Computed values

r2SCAN gives La₃Mn₂N₆ (I4/mmm, tetragonal) a mean Bader atomic volume of lanthanum of 18.2 Å³, a mean Bader atomic volume of manganese of 8.4 Å³ and a mean Bader atomic volume of nitrogen of 13.1 Å³.
r2SCAN gives CaSnF₆ (R-3, rhombohedral) a mean Bader atomic volume of calcium of 12.0 Å³, a mean Bader atomic volume of tin of 9.2 Å³ and a mean Bader atomic volume of fluorine of 17.5 Å³.
r2SCAN gives ZrNbSb (Pnma) a mean Bader atomic volume of zirconium of 16.6 Å³, a mean Bader atomic volume of niobium of 19.0 Å³ and a mean Bader atomic volume of antimony of 27.3 Å³.
r2SCAN gives Sr3Pd7In2 (R-3m) a mean Bader atomic volume of strontium of 18.9 Å³, a mean Bader atomic volume of palladium of 22.2 Å³ and a mean Bader atomic volume of indium of 18.6 Å³.
r2SCAN gives NaCaDyF₆ (P3, trigonal) a mean Bader atomic volume of sodium of 8.4 Å³, a mean Bader atomic volume of calcium of 10.9 Å³, a mean Bader atomic volume of dysprosium of 12.2 Å³ and a mean Bader atomic volume of fluorine of 12.8 Å³.
r2SCAN gives MgAu₂ZnGa (P3m1, trigonal) a mean Bader atomic volume of magnesium of 6.1 Å³, a mean Bader atomic volume of gold of 26.6 Å³, a mean Bader atomic volume of zinc of 15.0 Å³ and a mean Bader atomic volume of gallium of 16.7 Å³.
r2SCAN gives Sc₃Zr (Pmm2, orthorhombic) a mean Bader atomic volume of scandium of 17.8 Å³ and a mean Bader atomic volume of zirconium of 42.9 Å³.
r2SCAN gives Sc4NiGe3 (Pmm2) a mean Bader atomic volume of scandium of 11.9 Å³, a mean Bader atomic volume of nickel of 23.2 Å³ and a mean Bader atomic volume of germanium of 25.9 Å³.
r2SCAN predicts that Rb₂LiAl₃H₁₂ (R-3m, rhombohedral) has a mean Bader atomic volume of rubidium of 27.0 Å³, a mean Bader atomic volume of lithium of 3.6 Å³, a mean Bader atomic volume of aluminum of 4.6 Å³ and a mean Bader atomic volume of hydrogen of 11.3 Å³.
r2SCAN gives Zr₆FeSe₂ (Pnnm, orthorhombic) a mean Bader atomic volume of zirconium of 18.6 Å³, a mean Bader atomic volume of iron of 22.4 Å³ and a mean Bader atomic volume of selenium of 24.1 Å³.
r2SCAN gives Ca₃Ir₈B₆ (Fmmm, orthorhombic) a mean Bader atomic volume of calcium of 12.3 Å³, a mean Bader atomic volume of iridium of 18.6 Å³ and a mean Bader atomic volume of boron of 7.5 Å³.
r2SCAN gives KGaH₃BP₂O₁₀ (C2/c, monoclinic) a mean Bader atomic volume of potassium of 17.6 Å³, a mean Bader atomic volume of gallium of 6.8 Å³, a mean Bader atomic volume of hydrogen of 1.8 Å³, a mean Bader atomic volume of boron of 1.1 Å³, a mean Bader atomic volume of phosphorus of 2.7 Å³ and a mean Bader atomic volume of oxygen of 14.8 Å³.
r2SCAN predicts that LaYRu2Sn2 (Cm) has a mean Bader atomic volume of lanthanum of 22.5 Å³, a mean Bader atomic volume of yttrium of 17.0 Å³, a mean Bader atomic volume of ruthenium of 23.4 Å³ and a mean Bader atomic volume of tin of 26.8 Å³.
r2SCAN predicts that KCoNpS₃ (P2₁/m, monoclinic) has a mean Bader atomic volume of potassium of 21.3 Å³, a mean Bader atomic volume of cobalt of 12.9 Å³, a mean Bader atomic volume of neptunium of 19.5 Å³ and a mean Bader atomic volume of sulfur of 30.7 Å³.
r²SCAN+rVV10 predicts that Sn3BrCl5 (C2/m) has a mean Bader atomic volume of tin of 24.0 Å³, a mean Bader atomic volume of bromine of 39.4 Å³ and a mean Bader atomic volume of chlorine of 33.9 Å³.
r2SCAN gives Sr₃BO₅ (I4/mcm, tetragonal) a mean Bader atomic volume of strontium of 15.8 Å³, a mean Bader atomic volume of boron of 1.2 Å³ and a mean Bader atomic volume of oxygen of 14.0 Å³.